First-principles data

Task: estimate the GGA-PBE result for M'-YTaO4.
Answer: hole mass (harmonic mean over directions) 2.079 m_e

Task: estimate the PW91 result for CuAuReCl6 in R3 (remark: doubtful: the gap is so narrow that the bands may be inverted).
Answer: electron effective mass 1.17 electron masses